Calculated properties

We ran r2SCAN + SOC on Mn2Pt3Cu3 (Pmmm) and found that its Mn orbital moment for magnetization along the b axis is 0.029 μB and its orbital moment μ_L of Mn for spins parallel to the c axis is 0.025 μB. We ran r2SCAN + SOC on Mn2Si (I4/mmm) and found that its orbital moment μ_L of Mn for spins parallel to the c axis is 0.015 μB and its orbital contribution to the Mn magnetic moment with spins oriented along the a axis is 0.014 μB. We ran r2SCAN + SOC on Mn(IO3)2 (P2_1) and found that its m_orb(Mn) for M ∥ [1 0 0.34] is 0.003 μB and its Mn orbital moment for magnetization along [1 0 −1] is 0.003 μB. When Mn3FeRh2As3 (Amm2) is calculated with r2SCAN + SOC, the orbital contribution to the Fe magnetic moment with spins oriented along the a axis is 0.050 μB and the orbital moment μ_L of Fe for spins parallel to the c axis is 0.064 μB. We ran r2SCAN + SOC on YFe2Si2B (P4/mmm) and found that its orbital contribution to the Si magnetic moment with spins oriented along the a axis is -0.002 μB. We ran r2SCAN + SOC on Co2SbTe (P-6m2) and found that its orbital moment μ_L of Sb for spins parallel to the c axis is 0.015 μB, its orbital moment μ_L of Te for spins parallel to the c axis is 0.012 μB, its orbital contribution to the Sb magnetic moment with spins oriented along the a axis is 0.006 μB and its orbital contribution to the Te magnetic moment with spins oriented along the a axis is 0.012 μB. When Fe2Rh4ZnGa (P4/mmm) is calculated with r2SCAN + SOC, the orbital moment μ_L of Rh for spins parallel to the c axis is 0.032 μB and the orbital contribution to the Rh magnetic moment with spins oriented along the a axis is 0.032 μB. We ran r2SCAN + SOC on Sc2Co3Al (R-3m) and found that its orbital contribution to the Sc magnetic moment with spins oriented along the a axis is -0.006 μB. When Hf2Fe3Ga4 (Fmmm) is calculated with r2SCAN + SOC, the orbital moment μ_L of Ga for spins parallel to the c axis is 0.003 μB, the Hf orbital moment for magnetization along the b axis is -0.031 μB and the Ga orbital moment for magnetization along the b axis is -0.005 μB. When Fe5Co (P2/m) is calculated with r2SCAN + SOC, the m_orb(Co) for M ∥ [1 0 0.02] is 0.070 μB. We ran r2SCAN + SOC on Y2Fe2Al2C (C2/m) and found that its m_orb(Fe) for M ∥ [0.69 0 1] is 0.057 μB, its m_orb(Al) for M ∥ [0.69 0 1] is -0.003 μB, its Fe orbital moment for magnetization along the b axis is 0.043 μB and its Al orbital moment for magnetization along the b axis is -0.002 μB. When MnFe3Al4 (P4/mmm) is calculated with r2SCAN + SOC, the orbital moment μ_L of Mn for spins parallel to the c axis is 0.016 μB and the orbital contribution to the Mn magnetic moment with spins oriented along the a axis is 0.011 μB.